DFT results

Compound & experiment & Functional & Remark & Result \\
\hline
PrH$_{2}$ (111) [Fm$\bar{3}$m] on top of Cu$_{3}$TaTe$_{4}$ (110) [P$\bar{4}$3m] & - & r2SCAN+rVV10 with HSE06 band edges & this method failed a lab check: a barrier's change between two metals on one substrate; 4f levels left out & n-type Schottky barrier height 0.491 eV; p-type Schottky barrier height 1.14 eV \\
Ag (110) [Fm$\bar{3}$m] on top of Sr$_{2}$In$_{2}$O$_{5}$ (100) [Ima2], coincidence cell 2 & - & r2SCAN+rVV10 with HSE06 band edges & this method failed a lab check: a barrier's change between two metals on one substrate & n-type Schottky barrier height 0.905 eV; p-type Schottky barrier height 1.39 eV \\
P6/mmm ThNi2(10-11) on P3121 GeO2(10-10) & - & r2SCAN+rVV10 with HSE06 band edges & this method failed a lab check: a barrier's change between two metals on one substrate & n-type Schottky barrier height 0.384 eV; p-type Schottky barrier height 5.05 eV \\
Mg (0001) [P6$_{3}$/mmc] on top of CdS (111)A [F$\bar{4}$3m] & - & r2SCAN+rVV10 with HSE06 band edges & this method failed a lab check: a barrier's change between two metals on one substrate & n-type Schottky barrier height 0.234 eV; p-type Schottky barrier height 1.88 eV \\
AlGaAs$_{2}$ (110)/IrSi interface & - & r2SCAN with HSE06 band edges & this method failed a lab check: a barrier's change between two contacts on one III–V crystal; this method failed a lab check: a barrier's change between two nitrides or other such compounds on Si or Ge & n-type Schottky barrier height 0.921 eV; p-type Schottky barrier height 0.819 eV \\
InAs (110)/Al interface & Al on InAs: Schottky barrier for holes 0.38 eV ((110) face, 80 K, p-type, atomically clean or etched surface) & r2SCAN with HSE06 band edges & this method failed a lab check: a barrier's change between two contacts on one III–V crystal; this method failed a lab check: a barrier's change between two nitrides or other such compounds on Si or Ge & n-type Schottky barrier height -0.486 eV; p-type Schottky barrier height 0.735 eV \\
Fm-3m TaC(100) on Pnma SrSnO3(001) & - & r2SCAN+rVV10 with HSE06 band edges & this method failed a lab check: a barrier's change between two metals on one substrate & n-type Schottky barrier height 0.145 eV; p-type Schottky barrier height 3.43 eV \\
P63/mmc Re(10-10) on Fm-3m CaS(100) & - & r2SCAN+rVV10 with HSE06 band edges & this method failed a lab check: a barrier's change between two metals on one substrate & n-type Schottky barrier height 0.983 eV; p-type Schottky barrier height 2.41 eV \\
Cd$_{2}$SeTe (001)/Pt$_{2}$Si interface & - & r2SCAN with HSE06 band edges & this method failed a lab check: a barrier's change between two contacts on one III–V crystal; this method failed a lab check: a barrier's change between two nitrides or other such compounds on Si or Ge & n-type Schottky barrier height -0.0246 eV; p-type Schottky barrier height 1.12 eV \\
interface between Na (110) and ZrO$_{2}$ (100) (polar orthorhombic hafnia structure) & - & r2SCAN+rVV10 with HSE06 band edges & - & n-type Schottky barrier height 0.819 eV \\
interface between RuAl (110) and CaO (001) (rock salt structure) & - & r2SCAN+rVV10 with HSE06 band edges & - & n-type Schottky barrier height 2.26 eV \\
Fm-3m Au(111) on Immm Li2PdO2(011) & - & r2SCAN+rVV10 with HSE06 band edges & this method failed a lab check: a barrier's change between two metals on one substrate & n-type Schottky barrier height 1.59 eV; p-type Schottky barrier height 1.65 eV \\
ZnTe (110)/Ga interface & - & r2SCAN with HSE06 band edges & this method failed a lab check: a barrier's change between two contacts on one III–V crystal; this method failed a lab check: a barrier's change between two nitrides or other such compounds on Si or Ge & n-type Schottky barrier height 1.04 eV; p-type Schottky barrier height 0.919 eV \\
Fm-3m HoAs(100) on Fddd Sc2Te3(001) & - & r2SCAN+rVV10 with HSE06 band edges & this method failed a lab check: a barrier's change between two metals on one substrate; 4f levels left out & n-type Schottky barrier height 0.186 eV; p-type Schottky barrier height 0.142 eV \\
Nb (110) [Im$\bar{3}$m] on top of MgMoO$_{4}$ (110) [C2/m] & - & r2SCAN+rVV10 with HSE06 band edges & this method failed a lab check: a barrier's change between two metals on one substrate & n-type Schottky barrier height 0.956 eV; p-type Schottky barrier height 4.16 eV \\
TiGe$_{2}$ (010) [Fddd] on top of BaMg$_{2}$P$_{2}$ (10$\bar{1}$1) [P$\bar{3}$m1], coincidence cell 3 & - & r2SCAN+rVV10 with HSE06 band edges & this method failed a lab check: a barrier's change between two metals on one substrate & n-type Schottky barrier height 0.439 eV; p-type Schottky barrier height 1.32 eV \\